Computed values

crystal & space group & case & theory & calculated energy separation between the highest filled and lowest empty states [eV] \\
\hline
InGa$_{3}$PAs$_{3}$ & R3m & $\mathrm{P_{Ga}}$[0] (site 2 of 3), supercell of 32 atoms & r2SCAN+rVV10 & 0.000 \\